Computed values

With mBEEF, we obtain for Rb substituting for Ba in Ba2ZnSi2O7 (C2/c) (25% Rb) a calculated widest gap near the Fermi level of 4.946 eV and a calculated gap between filled and empty levels of 0.000 eV.
With DFT (PBEsol), we obtain for the (100) surface of V5Mo7 (C2/m) (6.5 Å film) a work function of 4.80 eV.
With HSE06+D3(BJ), we obtain for a Ge dopant on a Sb site (site 2 of 5) in BiSb5S2Te7 (P1) (1 in 10) a calculated widest gap near the Fermi level of 0.397 eV and a calculated gap between filled and empty levels of 0.000 eV.
With MS-PBEl, we obtain for La2Ag3Cu2 (C2/m) a density of states within about 0.4 eV of the Fermi level of 0.598 states/eV per atom.
With r2SCAN meta-GGA, we obtain for SnNi2SeS2 (C2/m) a longitudinal speed of sound in a polycrystal of 3.895 km/s, a transverse speed of sound in a polycrystal of 2.125 km/s and an elastic Debye temperature of 269.9 K.
With r2SCAN meta-GGA, we obtain for La8Ge3Se5 (R-3m) a lattice constant a of 8.765 Å and a lattice constant c of 21.43 Å.
With r²SCAN+D4, we obtain for Bi2In2GaSbSe9 (Cm) (remark: doubtful: it includes the strain energy of another functional's geometry) an energy of mixing from Bi2In2Sb2Se9 and Bi2In2Ga2Se9 in the C2/m structure of -0.036 meV/atom.
Calculations on the (001) surface of KInS (Cmcm) (15.0 Å film) with HSE06 hybrid DFT yield a calculated smallest direct gap of 1.174 eV.